Computed values

| crystal | space group | case | method | min. pitch of two adjacent waveguides operating at 633 nm [nm] |
|---|---|---|---|---|
| Hf3TiSn4O12 | Pm | - | MPB, on r²SCAN with the gap of HSE06 | 781 |
| cubic BaZrO3 | Pm-3m | - | MPB, on r²SCAN with the gap of HSE06 | 1069 |
| Sr3MgTa2O9 | P-3m1 | - | MPB, on r²SCAN with the gap of HSE06 | 1135 |
| NaSi2N3 | Cmc2_1 | - | MPB, on r²SCAN with the gap of HSE06 | 1189 |
| orthorhombic ZnSiN2 | Pna21 | - | MPB, on r²SCAN with the gap of HSE06 | 984 |
| rocksalt MgS | Fm-3m | gap: own, wavelength: 633, height: 127 | MPB, on r²SCAN+rVV10 | 825 |
| K4ZnW3O12 | P-1 | gap: HSE06, wavelength: 633, height: 127 | MPB, on r²SCAN with the gap of HSE06 | 1700 |